DFT results

- ZnCo₅Ta₂B₂ (space group P4/mbm): DFT (r2SCAN) states at the Fermi level per eV per atom of its element (Ta 5d) 0.72, states at the Fermi level per eV per atom of its element (Co 3d) 0.54, states at the Fermi level per eV per atom of its element (Zn 3d) 0.023, states at the Fermi level per eV per atom of its element (B 2p) 0.13